DFT results

C22H20N6NiS4 [P-1] by HSE06 → calculated band gap Eg 2.02 eV
Y3Zn [P4/mmm] by r2SCAN → calculated band gap Eg 0.00 eV